First-principles data

With HSE06+D3, we obtain for Zn2TeSe (space group I-42d, #122) a net moment of 0.00 μB per atom.

Calculations on AgBS2 (space group I-42d) with r²SCAN yield a net moment of 0.00 μB per atom.

With r²SCAN, we obtain for Ta2Nb8O7 (space group P4/mmm) a net moment of 0.00 μB per atom.

Calculations on MgZnBr4 (space group I41cd, #110) with r²SCAN yield a net moment of 0.00 μB per atom.

Calculations on K2HgGeTe4 (space group I-42m, #121) with r²SCAN yield a net moment of 0.00 μB per atom.

Calculations on Sc2Nb7Ni (space group P4/mmm, #123) with r²SCAN yield a net moment of 0.00 μB per atom.

With r²SCAN, we obtain for Ta3W2B12 (space group R-3m, #166) a net moment of 0.00 μB per atom.

With r²SCAN, we obtain for Ni4Ru2Rh (space group I4/mmm, #139) (remark: the magnetic order is undecided) a net moment of 0.15 μB per atom.

Calculations on Th4Ru7As6 (space group Im-3m, #229) with PBEsol yield a net moment of 0.00 μB per atom.

With r²SCAN, we obtain for HfTi2N2 (space group Immm, #71) a net moment of 0.00 μB per atom.

Calculations on LiCuRu4O8 (space group F-43m) with r²SCAN yield a net moment of 0.43 μB per atom.

Calculations on Bi3Co2NbO9 (space group Pc, #7) with r2SCAN+U yield a net moment of 0.00 μB per atom.

Calculations on CuRhO2 (space group P63/mmc, #194) with r²SCAN yield a net moment of 0.00 μB per atom.

With r²SCAN, we obtain for Ac4IrCSeI (space group C2/m, #12) (remark: the magnetic order is undecided) a net moment of 0.04 μB per atom.

Calculations on LaBi2Te4I (space group P63mc) with optB86b-vdW yield a net moment of 0.00 μB per atom.

With r2SCAN+rVV10, we obtain for YTe2 (space group P4/nmm, #129) a net moment of 0.00 μB per atom.

With optB86b-vdW, we obtain for SnTa2Se4 (space group R-3m, #166) a net moment of 0.00 μB per atom.

With vdW-DF-cx, we obtain for NbOBr2 (space group C2, #5) a net moment of 0.00 μB per atom.

With r²SCAN, we obtain for CsInO2 (space group Pbca) a net moment of 0.00 μB per atom.

With r²SCAN, we obtain for CaCu2Ga (space group Pna21) a net moment of 0.00 μB per atom.

With r²SCAN, we obtain for Sc3MgIr4 (space group Im-3m, #229) a net moment of 0.00 μB per atom.

Calculations on VNiAs (space group Pnma) with r²SCAN yield a net moment of 0.00 μB per atom.

Calculations on In3Ir5S12 (space group Imma, #74) with r2SCAN+rVV10 yield a net moment of 0.00 μB per atom.

Calculations on InSn2Cl5 (space group I4/mcm, #140) with r2SCAN+rVV10 yield a net moment of 0.00 μB per atom.